DFT results

Calculations on Al substituting for Ru at the Σ3 (111)[1-10] symmetric tilt grain boundary in RuAl with the CsCl structure (in place of an ruthenium atom 1.9 Å from the boundary plane, one antisite atom per 0.62 nm²) with r²SCAN (remark: not checked against measurements; the antisite atom relaxes over 1 Å off that site) yield a segregation energy relative to a substitutional site in bulk RuAl (negative = favorable segregation) of 0.01 eV.
With r²SCAN, we obtain for S on the Al site at the coincidence interface between RuAl(110) and Ti-terminated TiN(111) (substitution at the most compressed Al site, coverage one solute per 1.64 nm², 13 and 21 surface cells matched, relative rotation 11.3°, TiN strained 1.7% and -1.2%) (remark: not checked against measurements; an idealized interface, with no sites tried inside the TiN) a segregation energy relative to a substitutional site in bulk RuAl (negative = favorable segregation) of 0.28 eV.